LDA predicts that Y3Sc2AlIn2N8 [#10] (remark: doubtful: it includes the strain energy of another functional's geometry) has a ΔE_mix vs. P2/m Y3Sc3In2N8 and P2/m Y3Al3In2N8 of 9.058 meV atom⁻¹.